Computed values

| compound | symmetry | system | theory | remark | result |
|---|---|---|---|---|---|
| Ta | Im-3m | zirconium on a tantalum site at a coherent twin boundary (CTB) on (112), after sliding sideways from the ideal structure | RPBE on r2SCAN geometries | not checked against measurements | E_seg at the site nearest the fault plane, negative for binding -0.115 eV |
| Mo | Im-3m | silicon on a molybdenum site at a coherent twin boundary (CTB) on (112) | r²SCAN | not checked against measurements | E_seg at the site nearest the fault plane, negative for binding -0.015 eV; E_seg at the most stable site near the fault, negative for binding -0.190 eV |
| ZnO | P63mc | Li interstitial at the (10-10) IDB* inversion domain boundary, charge +1 | PBEsol on r2SCAN geometries | not checked against measurements | E_seg at the most favorable fault site, negative for attraction to the fault -0.256 eV |
| GaAs | F-43m | Mg substituting for Ga at the (110) antiphase boundary, after sliding sideways from the ideal structure, charge -1 | PBEsol on rescaled r2SCAN geometries (VASP) | not checked against measurements; the reference site may not be converged | E_seg at the site nearest the fault plane, negative for binding 0.524 eV; E_seg at the most stable site near the fault, negative for binding -0.098 eV |
| single Mo-for-Si substitution in the terminating Co/Si plane of CoSi(100) | - | - | r2SCAN+rVV10 on rescaled rev-vdW-DF2 geometries | the same calculation in rev-vdW-DF2 missed its lab check on pure metals; the slab may have a lower magnetic state | segregation energy E_seg with respect to the same type of site at a depth of 4.4 Å (negative if this site is favoured) -0.23 eV |
| Cu | Fm-3m | Ge substituting for Cu at the unstable stacking fault for 1/6[11-2] slip on (111) | PBEsol on r2SCAN geometries | not checked against measurements | E_seg at the site nearest the fault plane, negative for binding -0.094 eV |
| InAs | F-43m | Zr on In's site at the coherent twin boundary on (111), a rotation twin, charge +1 | HSE06 on r2SCAN geometries | not checked against measurements | dopant segregation energy at the site closest to the fault plane, taken from the side of the polar fault with the lower dopant energy, negative values meaning segregation is favored -0.056 eV |
| Ge | Fd-3m | N on Ge's site at the extrinsic stacking fault on (111), charge +1 | HSE06 on r2SCAN geometries (VASP) | not checked against measurements | E_seg at the site nearest the fault plane, negative for binding -0.012 eV; E_seg at the most stable site near the fault, negative for binding -0.027 eV |
| Pt | Fm-3m | Al substituting for Pt at the unstable stacking fault for 1/6[11-2] slip on (111) | r²SCAN | not checked against measurements | E_seg at the site nearest the fault plane, negative for binding 0.037 eV; E_seg at the most stable site near the fault, negative for binding -0.035 eV; change in fault energy per 1% of sites, estimated for a dilute random solid solution -3.2 mJ/m² |
| Ti | P63/mmc | lithium on a titanium site at an I2-type (0001) stacking fault | RPBE on r2SCAN geometries | not checked against measurements | E_seg at the site nearest the fault plane, negative for binding -0.111 eV |
| W | Im-3m | Ru substituting for W at the unstable stacking fault for 1/2[1-11] slip on (110) | RPBE on r2SCAN geometries | not checked against measurements | E_seg at the site nearest the fault plane, negative for binding -0.715 eV |
| Cl_Sc in ScSi(010) (Sc termination, depth 2.6 Å) | - | axes c < a < b, Cl relaxes off the site | rev-vdW-DF2 | this method missed its lab check on pure metals; run without spin, though it may be magnetic; a whole plane shifted sideways, so it may depend on the slab's size; reference state: metastable, as a structure with a displaced host atom lies over 1 eV lower | segregation energy E_seg with respect to the same type of site at a depth of 4.8 Å (negative if this site is favoured) 0.02 eV |
| TiSi2 | Fddd | Nb on Ti's site at the stacking fault on (001), with a shift of 1/4[110], axes b < a < c | PBEsol on r2SCAN geometries | not checked against measurements | E_seg at the site nearest the fault plane, negative for binding -0.048 eV |
| AlRh | Pm-3m | Ge substituting for Al at the (110) antiphase boundary, with a shift of 1/2[1-11], after sliding sideways from the ideal structure | PBEsol on r2SCAN geometries | not checked against measurements | E_seg at the site nearest the fault plane, negative for binding -0.893 eV |
| TiN | Fm-3m | Sc replacing Ti at the metal-centered coherent twin boundary (cations on the twin plane), (111), | RPBE on r2SCAN geometries | not checked against measurements | E_seg at the site nearest the fault plane, negative for binding 0.116 eV; E_seg at the most stable site near the fault, negative for binding -0.041 eV |
| SiC | P63mc | Te_Si at a single Shockley stacking fault (1SSF) of type (3,1) on (0001), 4H polytype, Zhdanov numbers counted towards the Si face, charge 0 | r2SCAN (VASP) | not checked against measurements; a lower structure may be missing | stacking-fault segregation energy (site closest to the fault plane, bulk k-site reference, negative if favorable) -0.197 eV |
| B_Mo in MoSi2(112) (tetragonal, Si-terminated, site depth 1.1 Å) | - | B relaxes off the site | BEEF-vdW on rescaled rev-vdW-DF2 geometries | the same calculation in rev-vdW-DF2 missed its lab check on pure metals; metastable, as a structure with a displaced host atom lies lower; reference state: metastable, as the impurity lies lower away from the site | segregation energy E_seg with respect to the same type of site at a depth of 5.0 Å (negative if this site is favoured) -1.22 eV |
| single Al antisite atom on the Ni sublattice, 1.4 Å beneath the Al-terminated (100) surface of NiAl | - | - | rev-vdW-DF2 | this method missed its lab check on pure metals | segregation energy E_seg with respect to the same type of site at a depth of 4.3 Å (negative if this site is favoured) -0.14 eV |
| BN | F-43m | Bi on N's site at the intrinsic stacking fault on (111), charge 0 | HSE06 on r2SCAN geometries | not checked against measurements | E_seg at the site nearest the fault plane, negative for binding -0.499 eV |
| Ru | P63/mmc | Os on Ru's site at the top of the slip by 1/3[-12-10] on (10-10) | r²SCAN | not checked against measurements | E_seg at the site nearest the fault plane, negative for binding 0.071 eV; E_seg at the most stable site near the fault, negative for binding -0.010 eV |
| Ag | Fm-3m | vanadium replacing silver at the intrinsic stacking fault on the (111) plane | r²SCAN | not checked against measurements | E_seg at the site nearest the fault plane, negative for binding 0.022 eV; E_seg at the most stable site near the fault, negative for binding 0.002 eV |
| Rh | Fm-3m | Ag on Rh's site at the top of the slip by 1/6[11-2] on (111) | PBEsol on r2SCAN geometries | not checked against measurements | E_seg at the site nearest the fault plane, negative for binding -0.195 eV |
| AlRu | Pm-3m | substitutional Hf on the Al site at the [001](110) unstable stacking fault | PBEsol on r2SCAN geometries | not checked against measurements; the reference site may not be converged; the straight path's top, though a path that relaxes sideways is lower | E_seg at the site nearest the fault plane, negative for binding 0.270 eV; E_seg at the most stable site near the fault, negative for binding -0.007 eV |
| AlN | P63mc | Sn on N's site at the I1 stacking fault on (0001), charge -1 | PBEsol on r2SCAN geometries | not checked against measurements | dopant segregation energy at the site closest to the fault plane, taken from the side of the polar fault with the lower dopant energy, negative values meaning segregation is favored -0.254 eV |
| InN | P63mc | antimony on a nitrogen site at an I2-type (0001) stacking fault, charge 0 | r²SCAN | not checked against measurements | E_seg at the site nearest the fault plane, negative for binding -0.202 eV; change in fault energy per 1% of sites, estimated for a dilute random solid solution -2.2 mJ/m² |
| In in place of one Ni atom in the top plane of the Ni-terminated δ-Ni2Si(100) surface | - | axes b < a < c, In relaxes off the site | BEEF-vdW on rescaled rev-vdW-DF2 geometries | the same calculation in rev-vdW-DF2 missed its lab check on pure metals | segregation energy E_seg with respect to the same type of site at a depth of 4.4 Å (negative if this site is favoured) -2.93 eV |
| Br_Rh in RhSi(011) (structure type MnP, Si termination, depth 0.5 Å) | - | axes b < a < c, Br relaxes off the site | BEEF-vdW on rescaled rev-vdW-DF2 geometries | the same calculation in rev-vdW-DF2 missed its lab check on pure metals; metastable, as the impurity lies lower away from the site; reference state: a whole plane shifted sideways, so it may depend on the slab's size; reference state: metastable, as a structure with a displaced host atom lies lower | segregation energy E_seg with respect to the same type of site at a depth of 3.3 Å (negative if this site is favoured) -3.90 eV |
| Os | P63/mmc | sulfur on an osmium site at an I2-type (0001) stacking fault | PBEsol on r2SCAN geometries | not checked against measurements; the reference site may not be converged; a lower structure may be missing | E_seg at the site nearest the fault plane, negative for binding -0.503 eV |
| GaN | P63mc | interstitial sodium at a prismatic stacking fault lying in the (11-20) plane, with a shift of 1/2[1-101], charge +1 | HSE06 on r2SCAN geometries | not checked against measurements | E_seg at the most favorable fault site, negative for attraction to the fault -2.587 eV |
| WSi2 | I4/mmm | W-site Ga at a (110) planar stacking fault (SF), with a shift of 1/4[1-11] | PBEsol on r2SCAN geometries | not checked against measurements | E_seg at the site nearest the fault plane, negative for binding -0.061 eV; E_seg at the most stable site near the fault, negative for binding -0.292 eV |
| C | Fd-3m | indium on a carbon site at a coherent twin boundary (CTB) on (111), charge -1 | r²SCAN | not checked against measurements | E_seg at the site nearest the fault plane, negative for binding -0.517 eV |
| Au | Fm-3m | Mo substituting for Au at the unstable stacking fault for 1/6[11-2] slip on (111) | RPBE on r2SCAN geometries | not checked against measurements | E_seg at the site nearest the fault plane, negative for binding 0.099 eV; E_seg at the most stable site near the fault, negative for binding 0.006 eV |